{"formula": "amorphous Al₂O₃ with 7.2 OH/nm²", "case": "reaction O-H* + MoF6 → O-MoF5* + HF at a full inhibitor layer of ethanol (bound by EtOH + OH* → C2H5O* + H2O; 5.4 per nm²), less one molecule per cell,, 1.11 nm² supercell, gas pressure 10 Pa", "xc": "transition-state theory on r²SCAN+rVV10", "remark": "not checked against measurements; one patch of a glass that a learned potential made; the slab has a lower form; with estimated vibrations", "log10(r_net / s⁻¹) per site at 250 °C, competing reactions neglected": -4.3, "log10(r_net / s⁻¹) per site at 400 °C, competing reactions neglected": -3.6, "log10(r_net / s⁻¹) per site at 550 °C, competing reactions neglected": -3.0}
{"formula": "Cu₂O(100) with 5.6×10¹⁴ cm⁻² bridging OH (copper native oxide model)", "case": "reaction O-H* + MoO2(acac)2 → O-MoO2(acac)* + Hacac (MoO2(acac)2 = bis(acetylacetonato)dioxomolybdenum), cell footprint 1.43 nm²", "xc": "r²SCAN+rVV10", "d(Mo–O) of the new bond in the product [angstrom]": 1.86}
{"formula": "Si₀.₅Ge₀.₅(100)-(2×1):H (1 H per dimer atom)", "case": "reaction Ru(dmbd)(CO)3 → Ru(dmbd)(CO)2* + CO (Ru(dmbd)(CO)3 = tricarbonyl(2,3-dimethylbutadiene)ruthenium), 1.22 nm² supercell, gas pressure 10 Pa", "xc": "transition-state theory on r²SCAN+rVV10", "remark": "this method missed its lab check on sticking probabilities; one random arrangement of the alloy; with estimated vibrations", "Ea(from adsorbed state, 250 °C) in the Arrhenius rate law [eV]": 1.61, "log10 A (s⁻¹), reaction from the adsorbed state, 250 °C": 13.7, "log10 of the first-order rate constant for reaction of the adsorbed species, in s⁻¹, at 250 °C": -1.8, "log10 of the rate constant of the reverse reaction in s⁻¹ at 250 °C": 5.5, "log10 of the reactive sticking probability at 250 °C": -15.1}
{"formula": "fluorine-terminated TiN(111) with fluorine on every site that the next nitrogen layer would occupy", "case": "reaction MoOCl4 → MoCl4* + O* (in which further bonds part too), cell footprint 0.93 nm²", "xc": "optB88-vdW//r²SCAN+rVV10", "remark": "r2SCAN+rVV10 missed its lab check on barriers; a structure isn't fully relaxed; includes a rearrangement of the surface; its electronic state is in doubt; other bonds change too; the path was followed in a higher electronic state; the saddle may be that of another motion", "activation barrier from the adsorbed state [eV]": 0.36}
{"formula": "w-CoO(0001) with a bridging OH density of 5.7 × 10¹⁴ cm⁻² (Co native oxide model)", "case": "reaction C4H9S* → C4H8 + SH* at a full inhibitor layer of butanethiol (bound by BuSH + OH* → C4H9S* + H2O; 5.7 per nm²), cell footprint 1.40 nm²", "xc": "r²SCAN+rVV10", "remark": "this method missed its lab check on layers' densities and losses; a lower path may exist; a structure isn't fully relaxed", "activation energy [eV]": 2.06}
{"formula": "pristine cubic TaN(100), distorted", "case": "reaction [C6H5N]H* + MoO2Cl2 → [C6H5N]MoO2Cl* + HCl at a full inhibitor layer of aniline (bound by aniline → C6H6N* + ½ H2; 3.9 per nm²), 1.54 nm² supercell, gas pressure 10 Pa", "xc": "transition-state theory on r²SCAN+rVV10", "remark": "not checked against measurements; from a constrained structure, not a true saddle; its electronic state is in doubt; the adsorbed precursor is ionized, so this holds only at about one per cell; the ideal slab's distortion is peculiar to this cell; with estimated vibrations", "log10 A (s⁻¹), reaction from the adsorbed state, 400 °C": 9.9, "log10 of the first-order rate constant for reaction of the adsorbed species, in s⁻¹, at 400 °C": -10.3}
{"formula": "amorphous HfO2 with 6.7 OH per nm²", "case": "reaction O-H* + Hf(NMe2)4 → O-Hf(NMe2)3* + HNMe2 (Hf(NMe2)4 = tetrakis(dimethylamido)hafnium) at a full inhibitor layer of 1-hexyne (bound by BuCCH + OH* → C6H9* + H2O; 5.0 per nm²), less one molecule per cell,, 1.19 nm² cell", "xc": "optB88-vdW//r²SCAN+rVV10", "remark": "not checked against measurements; a surface atom is drawn up, over an unknown barrier; an unconfirmed saddle; one patch of a glass that a learned potential made", "TS energy relative to separated reactants [eV]": 0.49, "activation barrier from the adsorbed state [eV]": 1.63, "ΔETS, inhibited minus uninhibited surface, each at its best site [eV]": 2.51}
{"formula": "amorphous Si3N4 with 4.3 NH2 and 4.3 NH per nm²", "case": "reaction C4H11O3Si* + H2 → Si(nBu)(OH)3 + H* at a full inhibitor layer of butyltrihydroxysilane (bound by Si(nBu)(OH)3 + NH2* → SiC4H11O3* + NH3; 3.4 per nm²), 1.16 nm² cell", "xc": "HSE06-D3(BJ)//r²SCAN+rVV10", "remark": "r2SCAN+rVV10 missed its lab check on layers' densities and losses; its edge-sharing tetrahedra may be unusually reactive; one patch of a glass that a learned potential made; the slab has a lower form", "activation barrier from the adsorbed state [eV]": 2.86, "TS energy relative to separated reactants [eV]": 2.81, "reaction energy from the separated reactants to the adsorbed products [eV]": 1.24, "ΔE_rxn (separated reactants → separated products) [eV]": 2.47, "reaction energy for desorption of the gaseous product [eV]": 1.23}
{"formula": "a-WO₃ surface (4.1 OH nm⁻²) representing the native oxide of tungsten", "case": "reaction O-H* + MoO2Cl2 → O-MoO2Cl* + HCl at a full inhibitor layer of butylphosphonic acid (bound by BuPO3H2 + OH* → PC4H10O3* + H2O; 1.4 per nm²), less one molecule per cell,, 1.46 nm² supercell, gas pressure 10 Pa", "xc": "transition-state theory on ωB97M-V//r²SCAN+rVV10", "remark": "not checked against measurements; a lower path may exist; from a constrained structure, not a true saddle; one patch of a glass that a learned potential made; the constraint may raise the top; with estimated vibrations", "log10(r_net / s⁻¹) per site at 250 °C, competing reactions neglected": -0.8, "log10(r_net / s⁻¹) per site at 400 °C, competing reactions neglected": -0.8, "log10(r_net / s⁻¹) per site at 550 °C, competing reactions neglected": -0.8}
{"formula": "W(110) (clean surface)", "case": "reaction MoO2Br2 → MoO2Br* + Br* at a full inhibitor layer of butanethiol (bound by BuSH → C4H9S* + ½ H2; 6.1 per nm²), 1.48 nm² supercell, gas pressure 10 Pa", "xc": "transition-state theory on r²SCAN+rVV10", "remark": "not checked against measurements; from a constrained structure, not a true saddle; the adsorbed precursor is ionized, so this holds only at about one per cell; the inhibitors move aside, over an unknown barrier; the top may be a constrained point on the way into the layer; with estimated vibrations", "log10(r_net / s⁻¹) per site at 250 °C, competing reactions neglected": -20.3, "log10(r_net / s⁻¹) per site at 400 °C, competing reactions neglected": -16.0, "log10(r_net / s⁻¹) per site at 550 °C, competing reactions neglected": -13.3}
{"formula": "amorphous SiO₂ with 4.1 OH/nm²", "case": "reaction O-[C3H9Si]* + AlH3(NMe3) → O-AlH2(NMe3)* + [C3H9Si]H (AlH3(NMe3) = trihydrido(trimethylamine)aluminium) at a full inhibitor layer of (dimethylamino)trimethylsilane (bound by SiMe3(NMe2) + H* → SiC3H9* + C2H7N; 2.8 per nm²), less one molecule per cell,, 1.45 nm² supercell, gas pressure 10 Pa", "xc": "transition-state theory on rev-vdW-DF2//r²SCAN+rVV10", "remark": "not checked against measurements; from a constrained structure, not a true saddle; one patch of a glass that a learned potential made; the slab has a lower form; with estimated vibrations", "log10 of the first-order rate constant for reaction of the adsorbed species, in s⁻¹, at 250 °C": 1.0}
{"formula": "Cu(111) (clean surface)", "case": "reaction Ta(NtBu)(NMe2)3 → Ta(NtBu)(NMe2)2* + NMe2* (Ta(NtBu)(NMe2)3 = (tert-butylimido)tris(dimethylamido)tantalum) at a full inhibitor layer of butanethiol (bound by BuSH → C4H9S* + ½ H2; 6.1 per nm²), cell footprint 1.48 nm²", "xc": "r²SCAN+rVV10", "remark": "not checked against measurements; a product has no bond to the surface, and might desorb; a surface atom is drawn up, over an unknown barrier; includes a rearrangement of the surface", "reaction energy from the separated reactants to the adsorbed products [eV]": 1.79}